First-principles data

We ran r2SCAN on Cu<sub>5</sub>NiS<sub>4</sub> (Pmmn) and found that its magnetic moment per atom is 0.00 μB per atom. We ran r2SCAN on N<sub>6</sub>Sc<sub>3</sub>YZr<sub>2</sub> (C2/m) and found that its shear modulus is 163 GPa, its tensile modulus is 392 GPa, its Poisson's ratio ν is 0.20, its mass density is 5.61 g/cc, its bulk modulus under hydrostatic loading is 218 GPa and its universal anisotropy index A^U is 0.00. We ran r2SCAN on Au2Zn4Sn (P42/mnm) and found that its unscreened plasma energy of the conduction electrons is 5.78 eV, its lowest unscreened intraband plasma energy over electric-field directions is 5.67 eV, its lowest bulk plasmon energy is 12.10 eV, its plasmonic quality factor −ε<sub>1</sub>/ε<sub>2</sub> at 633 nm is 1.1, its solar absorptance of an opaque sample is 21 % and its T<sub>vis</sub> of a 10 nm film is 17 %. We ran r2SCAN+rVV10 on IrIBr6 (C2/m, no. 12) and found that its number of 5d electrons per iridium atom in filled states is 7.4, its Ir 5d-band center vs. E<sub>F</sub> (occupied states) is -3.22 eV, its number of 5p electrons per iodine atom in filled states is 4.7, its I 5p-band center vs. E<sub>F</sub> (occupied states) is -2.34 eV, its number of 4p electrons per bromine atom in filled states is 5.2 and its Br 4p-band center vs. E<sub>F</sub> (occupied states) is -2.67 eV.